DFT results

| formula | symmetry | system | method | remark | substitution energy [eV] |
|---|---|---|---|---|---|
| Zn7S4Se2Te | R3m | Bi_Zn (site 5 of 7), sublattice concentration 1/21 | GGA-PBEsol | - | 2.7 |
| MgSi | P-1 | Zn_Mg (site 2 of 3), sublattice concentration 1/18 | RPBE+D3 | doubtful: it includes the strain energy of another functional's geometry | 0.8 |
| In3P2Sb | P3m1 | O_P (site 1 of 2), sublattice concentration 1/8 | PBE+D4 | doubtful: it includes the strain energy of another functional's geometry | -1.0 |
| ZrCo2 | Fd-3m | Ir_Co, sublattice concentration 1/16 | GGA-PBEsol | - | -0.8 |
| AgCuIn2Te4 | I-4 | Cd_In (site 1 of 2), sublattice concentration 1/8 | MACE-MPA-0 (machine-learned potential) | - | 0.1 |
| Sc3B5As8 | Pm | Se_As (site 8 of 8), sublattice concentration 1/16 | GGA-PBEsol | - | -0.6 |
| GaBAs2 | R3m | Cd_Ga, sublattice concentration 1/7 | DFT-LDA | doubtful: it includes the strain energy of another functional's geometry | 1.2 |
| MgZnO2 | I212121 | Ga substituting for Zn, under -1% of biaxial strain in the (100) plane, 1 in 8 | SevenNet-l3i5 (machine-learned potential) | - | -0.3 |